{"compound": "BiLaNa2Te4", "space_group": "P2/m", "system": "Zr on the La site (Zr_La), 1 in 4", "method": "optPBE-vdW", "remark": "doubtful: it includes the strain energy of another functional's geometry", "substitution energy [eV]": 2.43}
{"compound": "Ca3Cu2", "space_group": "P4/mbm", "system": "Pt on the Cu site (Pt_Cu), 1 in 12", "method": "r2SCAN-L", "remark": "doubtful: it includes the strain energy of another functional's geometry", "substitution energy [eV]": -2.11}
{"compound": "Co3Ga2Zn", "space_group": "P4/mmm", "system": "Al on the Co site (Al_Co) (next to 8 Ga), 1 in 12", "method": "HSE06", "remark": "doubtful: it includes the strain energy of another functional's geometry", "substitution energy [eV]": -1.33}
{"compound": "AgGa2Se4", "space_group": "P-42m", "system": "In on the Ag site (In_Ag), 1 in 4", "method": "PBEsol", "substitution energy [eV]": -1.62}
{"compound": "Cd2CsRbSb2", "space_group": "P4mm", "system": "Si on the Sb site (Si_Sb) (site 1 of 2), 1 in 8", "method": "HSE06", "remark": "doubtful: it includes the strain energy of another functional's geometry", "substitution energy [eV]": 2.02}
{"compound": "Ge2NbSc2Ti", "space_group": "P-4m2", "system": "Y on the Sc site (Y_Sc), 1 in 8", "method": "WC", "remark": "doubtful: it includes the strain energy of another functional's geometry", "substitution energy [eV]": 0.16}
{"compound": "Pd5Se2", "space_group": "P-1", "system": "I on the Se site (I_Se), 1 in 8", "method": "optB88-vdW", "remark": "doubtful: it includes the strain energy of another functional's geometry", "substitution energy [eV]": 0.95}
{"compound": "1T-platinum disulphide", "system": "Be on the Pt site (Be_Pt), 1 in 9", "method": "SevenNet-l3i5 (machine-learned potential)", "remark": "doubtful: it includes the strain energy of another functional's geometry", "substitution energy [eV]": 0.75}